Mo3As2P [R32] was studied in SCAN (remark: doubtful: it includes the strain energy of another functional's geometry), where its energy of mixing from MoP and MoAs in the P-6m2 structure equals 14.19 meV/atom.